## Y6CTe2 in P2_1/c, monoclinic
r2SCAN+rVV10 results
nearest neighbours (Y–C): 2.47 Å
nearest neighbours (Y–Te): 3.04 Å

## In4Rh5Nb in P4/mmm, tetragonal
r2SCAN results
nearest neighbours (Nb–Rh): 2.76 Å
nearest neighbours (Rh–In): 2.77 Å

## In6Ba2Ge3 in P-62m, hexagonal
r2SCAN results
nearest neighbours (In–Ge): 2.81 Å
nearest neighbours (Ba–Ge): 3.58 Å

## La3YbO4Se3 in Amm2
r2SCAN results
nearest neighbours (Yb–O): 2.25 Å
nearest neighbours (La–O): 2.32 Å
nearest neighbours (Se–Se): 2.45 Å

## CsBiNb2O7 in Pmc21
r2SCAN results
nearest neighbours (Nb–O): 1.76 Å
nearest neighbours (Bi–O): 2.19 Å
nearest neighbours (Cs–O): 3.08 Å

## ScFeGe in Pnma
r2SCAN results
nearest neighbours (Fe–Ge): 2.50 Å
nearest neighbours (Sc–Ge): 2.75 Å

## CoTiSi in P2_1/m, monoclinic
r2SCAN results
nearest neighbours (Co–Si): 2.25 Å
nearest neighbours (Ti–Si): 2.56 Å

## Na5IBr4 in I4/mmm
r2SCAN+rVV10 results
nearest neighbours (Na–Br): 2.90 Å
nearest neighbours (Na–I): 3.01 Å